Within HSE06 hybrid DFT, a Hg substitutional on In (Hg_{In}) (site 3 of 3) in In6AlPSb6 [No. 1] (1/12 substitution) is found to have a substitution energy of 1.08 eV.
the (001) TaPd3 surface [No. 59] (9.7 Å slab) was studied in r2SCAN+SOC, where its density of states N(E) averaged over approximately EF ± 0.2 eV equals 0.557 states/eV per atom.
A Cu substitutional on Pd (Cu_{Pd}) (next to 4 In, 6 Pd and 4 Zn) in Pd3ZnIn2 [No. 123] (1/12 substitution) was studied in r2SCAN meta-GGA, where its lattice parameter along the a axis equals 3.162 Å, its unit-cell parameter c equals 9.720 Å, its average of the 14 shortest interatomic distances from the doping site equals 2.913 Å and its change in cell volume per atom equals -0.479 %.
A two-dimensional structure of Hf4ZrSTe9 [No. 8] (1 monolayer) was studied in rVV10, where its density of states N(E) averaged over approximately EF ± 0.2 eV equals 0.221 states/eV per atom.
A Pd substitutional on Ni (Pd_{Ni}) (next to 12 Ni) in Ni3Cu3Al2 [No. 156] (doped with 8.33% palladium) was studied in BLYP, where its density of states N(E) averaged over approximately EF ± 0.4 eV equals 0.765 states/eV per atom, its spin polarisation of the electronic states near the Fermi level equals -32.92 %, its total spin magnetic moment of the cell equals 4.044 Bohr magnetons and its maximum atom-resolved spin moment equals 0.536 Bohr magnetons.
Within r2SCAN meta-GGA, NiCuZnAl [F-43m] is found to have a density of states N(E) averaged over approximately EF ± 0.2 eV of 0.318 states/eV per atom and a mean Fermi velocity ⟨vF⟩ of 9.552 10⁵ m/s.
the (110) GeSi3 surface [No. 122] (15.5 Å film with H-terminated surfaces) was studied in TASK, where its VBM depth below vacuum equals 4.61 eV.
Within DFT-LDA, the (010) IrPTe surface [No. 29] (12.1 Å slab) (remark: doubtful: it includes the strain energy of another functional's geometry) is found to have an E_surf of 1.11 J m-2.
Within r2SCAN meta-GGA, In5NAs3Sb [R3m] is found to have a density of states N(E) averaged over approximately EF ± 0.2 eV of 0.087 states/eV per atom.
Within PET-MAD-S 1.6 (machine-learned potential), In3Al2PSb4 [R3m] is found to have a B0 of 49 GPa.
Within DFT (PBEsol), the (11-20) surface of CaPdCuGa [R3m] (17.1 Å film) is found to have a density of states N(E) averaged over approximately EF ± 0.2 eV of 0.483 states/eV per atom.
A thin film exposing the (110) face of Sc2NiGa (around 9 Å in thickness, indices relative to the ordered structure's axes, outermost Ni exchanged for Co) was studied in HSE06 hybrid DFT, where its E_vac − EF equals 3.72 eV.
The (110) surface of B2 TiRu [Pm-3m] (8.6 Å film) was studied in DFT (PBEsol), where its E_surf equals 2.82 J m-2.
the (11-20) Cs2Rb2HgBi2 surface [No. 166] (9.5 Å slab) was studied in r2SCAN meta-GGA, where its E_surf equals 0.21 J m-2.
WTe2 [P-6m2] was studied in vdW-DF-cx, where its average volume per atom equals 25.7 Å³ per atom.
Within DFT (PBEsol), Ga2Al3As4Sb [No. 44] is found to have a calculated energy band gap of 0.72 eV.